Simulation summary

At the harmonic transition-state theory on optB88-vdW//rev-vdW-DF2 level, the reaction Si2H6* → 2 SiH3* on Mo(110) precovered with 7.1 F per nm² (1.12 nm² cell) (remark: the same calculation in rev-vdW-DF2 missed its lab check on clean surfaces' barriers; the layer rearranges into a higher form than its reference, and a lower one may exist; an adsorbed state may be short-lived; no saddle, and the path may rise further) shows a log10 of the backward rate constant in s⁻¹ (300 °C, per site at unit coverages) of 12.4.